trigonal Rb3AgHg2Cl8 [#164] by r²SCAN+rVV10 => nearest-neighbour bond length d(Hg–Cl) 2.39 Å, nearest-neighbour bond length d(Ag–Cl) 2.66 Å, nearest-neighbour bond length d(Rb–Cl) 3.11 Å